Calculated properties

## Sc4AgCu in P4/mmm, #123, (110) face, film 4.6 angstroms in thickness
GGA-PBEsol results
work function Φ: 3.19 eV

## Pb3S2I2, slab cut parallel to the (110) plane, thickness ≈ 12 Å, indices referred to the ordered cell
SCAN+rVV10 results
calculated minimum vertical band gap: 1.899 eV

## AgNCO in R-3, #148, B substitutional on N, on 1 of 12 sublattice sites
HSE06 hybrid DFT results
lattice parameter a: 16.09 angstrom
lattice constant c: 5.803 angstrom
⟨d_NN⟩ (dopant site, 2-fold coordination): 1.348 angstrom
ΔV/V (per-atom volumes): 0.606 %

## Hf3Ta2S3Se7 in P3m1, #156, As substitutional on S (site 2 of 3), on 1 of 9 sublattice sites
r2SCAN meta-GGA results
density of states N(E) averaged over approximately E_F ± 0.4 eV: 0.331 states/eV per atom

## V2SnO6 in P-31m, (11-20) surface, 9.7 Å film
HSE06 hybrid DFT results
highest spin magnetic moment among all atomic sites: 0.811 μB

## Fe2Pd6Ag, slab cut parallel to the (001) plane, thickness ≈ 8 Å, indices referred to the ordered cell
PBEsol+SOC results
work function Φ: 4.41 eV

## Fe3Al5 in P4/mmm, #123, (110) face, film 4.1 angstroms in thickness
r2SCAN+SOC results
E_surf: 1.55 J/m²

## PtPdV6Si2Ge2 in Pm, #6
MS-PBEl results
density of states N(E) averaged over approximately E_F ± 0.4 eV: 0.683 states/eV per atom